Zr_Ta in Au3Se4Ta in P-43m, #215 (1 out of 4) was studied in PBEsol, where its substitutional energy equals -1.0 eV.

Within r²SCAN, Zr_Ni^0 in NiS4Zr2 in Cm, #8 (35-atom supercell, referenced to the pure elements) is found to have a ΔE_f of 0.0 eV.

wurtzite AlN in P63mc was studied in HISS, where its computed maximum bandgap in the neighbourhood of the Fermi energy equals 6.769 eV and its computed energy separation between the highest filled and lowest empty states equals 6.769 eV. Measurements on AlN (P63mc) find a band gap of 6.2 eV (2H, direct).

Cu_Rh in Mn3Nb2Rh in P63/mmc, #194 (1 out of 6) was studied in r2SCAN+SOC, where its electronic DOS in a window of about ±0.4 eV centered on the Fermi energy equals 0.976 states/eV per atom.

Co_Zn (next to 10 Zn) in MgNiZn11 in P-1, #2 (1 out of 22) was studied in r²SCAN, where its a equals 4.965 Å, its b-axis lattice constant equals 6.583 Å, its lattice constant c equals 6.596 Å, its mean dopant–neighbour distance over the 10 closest atoms equals 2.510 Å and its relative change in mean atomic volume equals -1.975 %.

Within PBEsol, As3Ga2In3PSb in Cm, #8 is found to have a mean atomic volume of 27 A^3/atom.

Ga_i^0 in Al2As7Ga2In3 in P1, #1 (28 atoms per supercell) was studied in vdW-DF3-opt2, where its computed energy separation between the highest filled and lowest empty states equals 0.000 eV.

As2Zr3 in Pnma, #62 was studied in PBEsol, where its mean atomic volume equals 20 A^3/atom.

Within HSE06, Cu4Pd5V (101) in P4/mmm, #123 (11.8 Å thick film) (remark: doubtful) is found to have a work function φ of 4.4 eV.

Within PBEsol, Au2Ca2PSb (11-20) in P3m1, #156 (4.4 Å thick film) is found to have an electron affinity (EA) of 3.0 eV.

Within rev-vdW-DF2, demicheleite-(Cl) (BiSCl) in Pnma is found to have a hole conductivity effective mass (directional harmonic mean) of 0.748 m_e.

V_Mo^0 (next to 6 Se) in ordered MoSe1.5Te0.5 in R3m, #160 (24 atoms per supercell) was studied in vdW-DF-cx (remark: doubtful: the moment doesn't fit the electron count, so bands are partly filled on this k-mesh), where its total magnetic moment per cell equals 1.5 Bohr magnetons and its max. atomic spin moment m_s equals 0.237 Bohr magnetons.